MnIr2Ga (P4/mmm); BLYP (remark: doubtful); avg. Fermi velocity vF: 2.629 10⁵ m/s